Computed values

Crystal	Space group	Case	Functional	Remark	Result
orthorhombic zirconium disilicide (ZrSi2)	Cmcm, no. 63	0.2 at.% Zr-rich	r²SCAN + dilute-defect thermodynamics	this method missed its lab check on diffusion in compounds; a lower path may exist	Q_eff ∥ b (300 °C, Si antisite-vacancy pair, formation + migration) 13.21 eV; Q_eff ∥ b (300 °C, Zr antisite-vacancy pair, formation + migration) 2.51 eV; effective activation energy for diffusion via Zr interstitials along the b axis at 300 °C (formation + migration) 8.38 eV
hexagonal pentatitanium trisilicide (Ti5Si3)	P6_3/mcm, no. 193	0.2 at.% Ti-rich	PBEsol + dilute-defect thermodynamics	the same calculation in r2SCAN missed its lab check on diffusion in compounds; a lower path may exist	Ea = E_f + Em for diffusion along [001] mediated by Si antisite-vacancy pairs at 300 °C, effective value 9.80 eV
orthorhombic lutetium monosilicide (LuSi)	Cmcm, no. 63	0.2 at.% Si-rich	r²SCAN + dilute-defect thermodynamics	this method missed its lab check on diffusion in compounds; a lower path may exist	Ea = E_f + Em for diffusion along [001] mediated by Si antisite-vacancy pairs at 300 °C, effective value 2.13 eV
RuSi	Pm-3m	0.2 at.% excess Ru	r²SCAN + dilute-defect thermodynamics	this method missed its lab check on diffusion in compounds; may depend on the cell's size	effective activation energy for diffusion via the Si antisite-vacancy pair at 300 °C (formation + migration) 6.96 eV
cubic rhodium silicide (RhSi)	P2_13, no. 198	0.2 at.% Rh-rich	r²SCAN + dilute-defect thermodynamics	this method missed its lab check on diffusion in compounds; a lower path may exist	effective activation energy for diffusion via the Si antisite-vacancy pair at 300 °C (formation + migration) 10.91 eV; effective activation energy for divacancy-mediated diffusion at 300 °C (formation + migration) 3.42 eV
orthorhombic titanium monosilicide (TiSi)	Pnma, no. 62	0.2 at.% Si-rich	r²SCAN + dilute-defect thermodynamics	this method missed its lab check on diffusion in compounds; a lower path may exist	Ea = E_f + Em for diffusion along [001] mediated by Si antisite-vacancy pairs at 300 °C, effective value 2.91 eV